First-principles data

one-shot HSE06 on r2SCAN+rVV10 orbitals and geometries predicts that a polar o-phase (Pca21) HfO₂ (001) film with 6 layers of metal ions and vacuum on both sides (polar axis c, 1×2 cell, with 2 × (OH⁻ added on the positive face and H⁺ added on the negative face), doped with 1 Zr for Hf per 52 Å² cell, dopants in the middle layers) (remark: not checked against measurements) has a solution energy (taking up monoclinic ZrO2 and giving off monoclinic HfO2) of -0.018 eV per Zr.
CCSD(T)//PBE0-D3(BJ) gives the gas-phase reaction NbF3 → NbF2 + F (remark: not checked against measurements; a ground state's spin is unsure) a ΔH_diss(298 K) of the bond of 544.5 kJ mol⁻¹.
TASK gives rock-salt zirconium mononitride (Fm-3m) (remark: not checked against measurements) a G/A (ballistic) across (001) of 1.06 ×10¹⁵ S/m², a G/A (ballistic) across (110) of 1.13 ×10¹⁵ S/m², a G/A (ballistic) across (111) of 1.16 ×10¹⁵ S/m² and a ballistic conductance per area, mean over all planes of 1.12 ×10¹⁵ S/m².
RPBE on rescaled r2SCAN geometries predicts that interstitial H in V (Im-3m) (most stable site, H next to 4 V, H taken from H2 gas) (remark: run without spin, though r2SCAN would give the crystal moments) has a solution energy E_sol excluding zero-point energy of -0.24 eV and a solution energy with zero-point vibrational energy (ZPVE) evaluated at the r2SCAN level of -0.12 eV.
DFT-HSE06 gives interstitial Fe in 4H-SiC (P63mc) (4H polytype, charge 0, spin 1, about C3v symmetry, nucleus: C with 4 Si at 1.88 to 1.89 Å, 4.63 Å from the atom with the most spin, mean of 3 alike) an A_iso(¹³C) of 3.88 MHz, a dipolar ¹³C hyperfine coupling constant T (A∥ = a_iso + 2T) of 0.73 MHz, a Voronoi spin population of the atom of 0.012 electrons, an atomic s spin population ρ_s (PAW sphere) of 0.001 electrons and a p-orbital spin population in the atom's PAW sphere of 0.006 electrons.
PBE0-D3(BJ)//ωB97X-D3(BJ) predicts that the gas-phase ion-pair formation e⁻ + SnCl3(OMe) → SnCl3⁻ + OCH3⁺ (rearranged) + e⁻ (remark: not checked against measurements) has a thermodynamic threshold (T = 0 K) of 6.20 eV.
DFT-r2SCAN gives HfIr3 (Pm-3m) (remark: not checked against measurements) a percentage Hf s character of the projected density of states at the Fermi level of 5 %, a Hf p-orbital share of the PDOS at E_F of 1 %, a Hf d contribution to the projected density of states at the Fermi level of 10 %, a percentage Ir s character of the projected density of states at the Fermi level of 3 %, an Ir p-orbital share of the PDOS at E_F of 5 % and an Ir d contribution to the projected density of states at the Fermi level of 77 %.
r2SCAN-D4//ωB97X-D3(BJ) gives gaseous ZrCl2⁻ (doublet, anion of: zirconium dichloride) a quartet-state electronic energy with respect to the doublet state of 0.04 eV.
PBEsol on r2SCAN+rVV10 geometries gives Si on the Zr sublattice at the 180° domain boundary on (100) in polar orthorhombic ZrO₂ (Pca2_1, No. 29) (with the tetragonal pattern reversed and the polar layers in register, charge 0, defect at (0, 0, 0) of the non-polar parent's cell, one defect per 51 Å² of wall) (remark: not checked against measurements; the defect partly reverses its neighbours; the two domains differ here, though by symmetry they shouldn't; the wall slides freely from some places) an E_bind (defect–wall, positive when attractive) of -0.065 eV.
B3LYP-D4/C-PCM gives Si–C bond cleavage in the SiC or SiCO cluster model Si(OH)₃-C(SiH₃)₃ by HF₂⁻ in aqueous solution (3 extra explicit H2O, [etchant] = 1 M, associative pathway) (remark: this method missed its lab check) a free energy difference at 25 °C between the two points that fix the ωB97M-V barrier (upper minus lower) of 103.3 kJ mol⁻¹.
optB88-vdW//rev-vdW-DF2 predicts that SiH* on Ir(111) (supercell area of 1.03 nm²) has a mean reaction energy per adsorbate for forming the adlayer from SiH₄(g) and H₂(g), at 1.0 nm⁻² of -1.98 eV, a mean reaction energy per adsorbate for forming the adlayer from SiH₄(g) and H₂(g), at 3.9 nm⁻² of -1.89 eV, a mean reaction energy per adsorbate for forming the adlayer from SiH₄(g) and H₂(g), at 5.8 nm⁻² of -1.80 eV, a mean reaction energy per adsorbate for forming the adlayer from SiH₄(g) and H₂(g), at 7.8 nm⁻² of -1.71 eV, a mean reaction energy per adsorbate for forming the adlayer from SiH₄(g) and H₂(g), at 9.7 nm⁻² of -1.50 eV and a mean reaction energy per adsorbate for forming the adlayer from SiH₄(g) and H₂(g), at 10.7 nm⁻² of -1.36 eV.
PBEsol + Boltzmann transport with a constant mean free path predicts that RbGa7 (R-3m) (r2SCAN structure) (remark: not checked against measurements) has a Δρ_⊥/ρ_0 (orbital, averaged over three axes, Bλ = 100 T·nm) of 3.0 %, a Δρ_⊥/ρ_0 (orbital, averaged over three axes, Bλ = 1000 T·nm) of 76 %, a longitudinal orbital MR ratio [ρ(B) − ρ(0)]/ρ(0) at Bℓ = 100 T nm, three-axis mean of 1.4 % and a longitudinal orbital MR ratio [ρ(B) − ρ(0)]/ρ(0) at Bℓ = 1000 T nm, three-axis mean of 27 %.
r2SCAN+rVV10 gives Co_3 cluster on the clean TiC(100) surface (lowest-energy structure found, unreacted with the surface) (remark: this method missed its lab check) an energy gain per atom on clustering of isolated adatoms (positive if clustering is favourable) of 0.70 eV, an energy cost of splitting off one atom as an isolated adatom of 1.21 eV and an average energy per atom needed to remove all atoms of the cluster from the surface to vacuum as free atoms of 3.66 eV.
ωB97X-D3(BJ) predicts that the gas-phase ligand exchange InF3 + AlH(CH3)2 → InHF2 + Al(CH3)2F has an entropy of reaction at 298 K and 1 bar of 6.2 J/(mol K) and a vibrational zero-point term in Δ_rH of 1.6 kJ mol⁻¹.
scalar-relativistic r2SCAN gives an isolated pair of neutral Fe and Sr atoms (lowest electronic state found, the interaction energy over the bare nuclei's repulsion) (remark: not checked against measurements) a screening function φ(1.2 Å) of 0.00330, a screening function φ(1.3 Å) of 0.00220, a screening function φ(1.4 Å) of 0.00145, a screening function φ(1.5 Å) of 0.000939, a screening function φ(1.6 Å) of 0.000577 and a screening function φ(1.8 Å) of 0.000210.
RPBE on r2SCAN+rVV10 geometries gives a shorted capacitor of tetragonal (P4mm) BaTiO3 (001) between O-ended RuO2(110) electrodes (11 cation planes thick, ending in BaO, rutile RuO2 strained to fit the film, single domain) (remark: the same calculation in r2SCAN+rVV10 missed its lab check; an interface reacted; sensitive to spin; includes any change in the interface's bonding) a change in electron Schottky barrier height on polarization reversal (P away from minus toward the electrode) of 0.09 eV.
CCSD(T)//ωB97X-D3(BJ) gives the gas-phase ion-pair formation e⁻ + SiH3(OMe) → SiH3⁻ + OCH3⁺ (rearranged) + e⁻ (remark: not checked against measurements) a thermodynamic threshold (T = 0 K) of 10.50 eV.
DD-r2SCAN predicts that Tc on Ga's site in wurtzite GaN (net spin 2 μB at charge +2 and 1 μB at charge +1) (remark: such values missed their lab check) has a lattice relaxation energy in charge state +2, starting from the relaxed structure of charge state +1 of 0.54 eV, a dimensionless Huang–Rhys coupling constant S for the defect relaxing in charge state +2 from its charge +1 geometry of 11, a ħΩ (charge +2, +2/+1 configuration coordinate) of 43 meV, a lattice relaxation energy in charge state +1, starting from the relaxed structure of charge state +2 of 0.54 eV, a dimensionless Huang–Rhys coupling constant S for the defect relaxing in charge state +1 from its charge +2 geometry of 11 and a ħΩ (charge +1, +2/+1 configuration coordinate) of 42 meV.
DFT-HSE06 gives the hydrogen-oxygen pair (Hᵢ–O_P) in GaP (gallium(III) phosphide) (lowest formation energy configuration for each q) (remark: not checked against measurements) a CTL (+2/0) referenced to the valence band edge, cell volume changed hydrostatically by -1.5% of 0.554 eV, a CTL (+2/0) referenced to the valence band edge, cell volume changed hydrostatically by +1.5% of 0.697 eV, a thermodynamic transition level (+2/0) relative to the valence band maximum, uniaxial stress along [110] giving -1% strain, energetically preferred orientation of 0.535 eV and a thermodynamic transition level (+2/0) relative to the valence band maximum, uniaxial stress along [110] giving +1% strain, energetically preferred orientation of 0.591 eV.
r2SCAN+rVV10 predicts that clean β-Ga₂O₃(010) with an adsorbed H atom (adsorbate surface density 0.73 × 10¹⁸ m⁻²) (remark: not checked against measurements; a self-trapped state could be lower; the gap nearly closes, so it's sensitive to the cell and method; the surface is metastable, as it has a lower form) has an adsorption energy E_ads (negative = exothermic) of -2.49 eV and an E_ads (vs. ½ H₂) of -0.15 eV.
B2GP-PLYP-D3(BJ)//ωB97X-D3(BJ) gives the reaction InCl₂(PH₃)(g) + e⁻ → InCl₂⁻(g) + PH₃(g) (remark: not checked against measurements) a thermodynamic threshold (T = 0 K) of -2.85 eV.
DFT (LDA) gives a 3-layer stack of MoSi2N4 in AbBcBbA BcCaCcB CbBaBbC stacking (atomic planes listed from the bottom, A/B/C for anions and a/b/c for cations) (remark: not checked against measurements) a site-averaged electrostatic potential difference φ_2 − φ_1 (layers indexed bottom to top) of 137.7 mV and a site-averaged electrostatic potential difference φ_3 − φ_2 (layers indexed bottom to top) of -0.8 mV.
r2SCAN+rVV10//rev-vdW-DF2 predicts that the reaction TiHI3* → TiI3* + H* on Al-terminated Al3Ti(110) (remark: the same calculation in rev-vdW-DF2 missed its lab check; the saddle has no imaginary mode on a rigid slab) has an E_a from the adsorbed reactant of 0.46 eV.
PBEsol ΔSCF on HSE06 geometries gives an O atom (bonded to 3 Al at 1.80 to 1.89 Å; 4.8 Å into the amorphous Al2O3 from the interface) in a stack of amorphous InGa₃Zn₂O₈ with an amorphous Al₂O₃ overlayer (remark: atoms' shifts narrowly missed their lab check; one small model of the interface; includes this model's interface dipole) an O 1s chemical shift from the average binding energy in the bulk-like region of the amorphous InGa₃Zn₂O₈ of -0.35 eV, an O 1s BE shift due to initial-state effects, relative to the average BE inside the a-InGa₃Zn₂O₈ layer of -1.39 eV and a final-state (relaxation) component of the O 1s chemical shift referenced to the mean peak position inside the amorphous InGa₃Zn₂O₈ of 1.04 eV.